Calculated properties

[DD-PBE0 on HSE06 geometries] wurtzite GaN (P6_3mc, No. 186), Li substitutional on Ga adjacent to a P substitutional on N, charge +1, spin 1/2, about C1 symmetry, nucleus: Ga with 4 N at 1.92 to 2.00 Å, 3.03 Å from the atom with the most spin (remark: this charge is never the stable one; the isotropic part lacks core polarization): isotropic ⁶⁹Ga hyperfine coupling a = 11.7 MHz, axial ⁶⁹Ga hyperfine coupling b (A∥ = a + 2b) = 1.28 MHz
[ωB97M-V/SMD//B3LYP-D4] the second transition state in the aqueous cleavage of the Si-Si bond of SiF3-SiH2OH (a cluster model of silicon) by OH⁻, 3 further explicit waters, etchant at 1 mol/L, associative path; at this point: Si-O forms, Si-Si breaks and H transfer: Si-Si Wiberg bond order (bond to the leaving group) = 0.26, intrinsic atomic orbital charge on the central Si = 1.91 e, intrinsic atomic orbital charge on the leaving Si = 0.20 e, Si-O Wiberg bond order (forming bond) = 0.58
[hybrid DFT (HSE06)] a Si vacancy near the interface of Si3N4 on Si(111), 0.7 Å into the Si from interface 1, at a site bonded to 1 N + 3 Si (remark: one site in one model; this method missed its lab check): isotropic Si-29 hyperfine coupling of the atom with the most spin (charge state -1) = -312.9 MHz
[r2SCAN molecular dynamics] a-HfO2 carrying 6.7 OH nm⁻², 1.7 nm⁻² of which were then replaced by F, recoil ejection of HfF from the surface, centre-of-mass kick of 17.91 eV on HfF along the outward normal, anchored by 5 Hf-O bonds, Hf 3.22 Å under the highest atom, 1.19 nm² cell, 0 K, one trajectory, fragment defined as the kicked atoms plus attached ligands, excluding any that came off (remark: may be off, as the trajectory didn't conserve energy well; a learned potential made the glass): greatest force pulling the departing fragment back = 6.99 eV/Å, rise of the departing fragment at the greatest force = 1.10 Å
[RPBE ΔSCF on r2SCAN+rVV10 geometries] bare, unpassivated (001) surface of the C54 polymorph of TiSi2, Co atom (bonded to 5 C, and to Si of the surface; one of 2 alike) of intact adsorbed dicobalt hexacarbonyl tert-butylacetylene, coverage = 0.64/nm2 (remark: not checked against measurements; the thin slab distorts; the surface is metastable, as it has a lower form; partly dissociated, with a bond stretched by over 18%; less sure for a transition metal in a compound): core-level Co 2p3/2 binding-energy shift (relative to Co bonded to 5 C and Co in gaseous CCTBA, after adding the adsorbate-free surface's work function) = -3.80 eV
[DFT (r2SCAN)] gallium zinc oxide (amorphous, 1 Ga per 1 Zn), Ga atom (bonded to 4 O; 3.13 Å from the defect) at an O vacancy holding one H (charge -1; as H on metal; the missing O was bonded to 1 Ga and 3 Zn; nearest metals Ga at 1.8 Å, Zn at 2.6 Å, Zn at 2.6 Å, Zn at 2.7 Å and Ga at 2.8 Å) (remark: such values missed their lab check; a learned potential made the glass; metals trap two of the electrons; includes a lasting rearrangement of the glass): quadrupole coupling C_Q of ⁷¹Ga = 14.1 MHz, field-gradient asymmetry η = 0.76
[ωB97M-V/SMD//B3LYP-D4] acid hydrolysis of the Si–O bond in the SiO2 cluster model SiF3-OSiH3 by aqueous H3O⁺, associative pathway, 6 additional explicit waters, etchant concentration 1 mol/L (remark: this method missed its lab check; no saddle was found, so a constrained structure stands in for it; probably too high, as the hydronium must stay beside the bond): electronic energy of the fourth transition state relative to the separated reactants (Si-O breaks) = -15.5 kJ/mol
[LAK on r2SCAN geometries] indium zinc oxide (amorphous, 1 In per 1 Zn), O atom (bonded to 2 In and 2 Zn; 2.94 Å from the defect) at an O vacancy holding two H (charge +2; as one H on metal and a hydroxyl; the missing O was bonded to 3 In; nearest metals In at 1.9 Å, In at 2.3 Å, In at 2.7 Å, Zn at 3.3 Å and Zn at 3.4 Å) (remark: such values missed their lab check; a learned potential made the glass; includes a lasting rearrangement of the glass): quadrupole coupling C_Q of ¹⁷O = 2.03 MHz
[DFT (r2SCAN)] Si dangling bond backed by two O and one Si near the SiO2/Si(001) interface (model 2), 0.9 Å into the amorphous SiO2 from interface 1, total charge 0, reaction: Si-F → bare Si + F in a nearby bond (remark: one path at one site in one model; a route with other bond changes is lower; the end is hardly a minimum; the climb out of an intermediate well exceeds this barrier; more than one step, with one saddle converged; not checked against measurements): reverse barrier = 0.02 eV
[rev-vdW-DF2] Rh(CH2CHCH2)3 adsorbed on Rh(211) precovered with 7.3 CO per nm², 1.78 nm² cell (remark: an adsorbed state may be short-lived): shortest bond from adsorbate Rh to surface Rh = 2.68 Å, shortest bond from adsorbate C to surface Rh = 2.10 Å, longest Rh-C bond length within the adsorbate = 2.28 Å, longest C-C bond length within the adsorbate = 1.47 Å
[RPBE on r2SCAN geometries] interstitially incorporated Nb in amorphous Ta50Si20N30, starting positions at the largest voids, after relaxation, mean over sites (remark: not checked against measurements; a learned potential made the glass; an estimate, as the glass settled further at some sites): solution energy (against bulk Nb) = 0.08 eV
[CCSD(T)//ωB97X-D3(BJ)] gas-phase dissociative electron attachment e⁻ + SiCl3(NHtBu) → SiCl2(NHtBu)⁻ + Cl (remark: not checked against measurements): thermochemical threshold energy at 0 K = 2.51 eV